At the a learned potential, quasi-harmonic to first order, on a structure that the potential relaxed and DFT didn't level, YBO3 (R-3c) shows a mean linear thermal expansion at 300 K by a learned potential of 2.1 10⁻⁶/K, a mean linear thermal expansion from 300 to 1000 K by a learned potential of 3.2 10⁻⁶/K, a mean Grüneisen parameter at 300 K by a learned potential of 0.40, a thermal pressure coefficient at 300 K by a learned potential of 0.92 MPa/K, a thermal expansion along a at 300 K by a learned potential of -2.2 10⁻⁶/K and a thermal expansion along b at 300 K by a learned potential of -2.2 10⁻⁶/K.
At the a learned potential, quasi-harmonic to first order, on a structure that the potential relaxed and DFT didn't level, Sc2InS4 (scandium indium sulfide) (C2/m) shows a mean linear thermal expansion at 300 K by a learned potential of 5.6 10⁻⁶/K, a mean linear thermal expansion from 300 to 1000 K by a learned potential of 6.2 10⁻⁶/K, a mean Grüneisen parameter at 300 K by a learned potential of 0.36 and a thermal pressure coefficient at 300 K by a learned potential of 0.60 MPa/K.
At the a learned potential, quasi-harmonic to first order, on a structure that the potential relaxed and DFT didn't level, Cu6Mn13Al5Te24 (C222) shows a mean linear thermal expansion at 300 K by a learned potential of 5.7 10⁻⁶/K, a mean linear thermal expansion from 300 to 1000 K by a learned potential of 6.2 10⁻⁶/K, a mean Grüneisen parameter at 300 K by a learned potential of 0.61, a thermal pressure coefficient at 300 K by a learned potential of 0.82 MPa/K, a thermal expansion along a at 300 K by a learned potential of 9.1 10⁻⁶/K and a thermal expansion along b at 300 K by a learned potential of 7.1 10⁻⁶/K.
At the a learned potential, quasi-harmonic to first order, on a structure that the potential relaxed and DFT didn't level, Li5V2Fe4C2F5 (P4/nmm) shows a mean linear thermal expansion at 300 K by a learned potential of 18.3 10⁻⁶/K, a mean Grüneisen parameter at 300 K by a learned potential of 1.77, a thermal pressure coefficient at 300 K by a learned potential of 6.46 MPa/K, a thermal expansion along a at 300 K by a learned potential of 16.1 10⁻⁶/K, a thermal expansion along b at 300 K by a learned potential of 16.1 10⁻⁶/K and a thermal expansion along c at 300 K by a learned potential of 22.8 10⁻⁶/K.
According to a learned potential, quasi-harmonic to first order, on a structure that the potential relaxed and DFT didn't, the Sr-Mg-Pb compound Sr6Mg23Pb (Fm-3m) has a mean linear thermal expansion at 300 K by a learned potential of 20.9 10⁻⁶/K, a mean Grüneisen parameter at 300 K by a learned potential of 1.27, a thermal pressure coefficient at 300 K by a learned potential of 1.79 MPa/K, a thermal expansion along a at 300 K by a learned potential of 20.9 10⁻⁶/K, a thermal expansion along b at 300 K by a learned potential of 20.9 10⁻⁶/K and a thermal expansion along c at 300 K by a learned potential of 20.9 10⁻⁶/K.
According to a learned potential, quasi-harmonic to first order, on a structure that the potential relaxed and DFT didn't, PON (R-3) has a mean linear thermal expansion at 300 K by a learned potential of 8.4 10⁻⁶/K, a mean Grüneisen parameter at 300 K by a learned potential of 0.33, a thermal pressure coefficient at 300 K by a learned potential of 0.54 MPa/K, a thermal expansion along a at 300 K by a learned potential of 3.0 10⁻⁶/K, a thermal expansion along b at 300 K by a learned potential of 3.0 10⁻⁶/K and a thermal expansion along c at 300 K by a learned potential of 19.3 10⁻⁶/K.
At the a learned potential, quasi-harmonic to first order, on a structure that the potential relaxed and DFT didn't level, RuPdAs6 (ruthenium palladium arsenide) (Pn-3) shows a mean linear thermal expansion at 300 K by a learned potential of 6.7 10⁻⁶/K, a mean linear thermal expansion from 300 to 1000 K by a learned potential of 7.2 10⁻⁶/K, a mean Grüneisen parameter at 300 K by a learned potential of 1.29, a thermal pressure coefficient at 300 K by a learned potential of 2.56 MPa/K, a thermal expansion along a at 300 K by a learned potential of 6.7 10⁻⁶/K and a thermal expansion along b at 300 K by a learned potential of 6.7 10⁻⁶/K.